First-principles data

1. CuInTeS [R3m, no. 160]: r2SCAN+rVV10 (remark: metallic, and in good metals electrons carry most of the heat) bulk over shear modulus 3.56, longitudinal sound speed 3.90 km/s, transverse sound speed 1.76 km/s, mean sound speed 1.99 km/s, Debye temperature 201 K, minimum lattice thermal conductivity 0.48 W/(m K)
2. La2CoTi3O10 [I-4m2, no. 119]: r2SCAN+U electron mass (in the ab plane) 0.46 m_e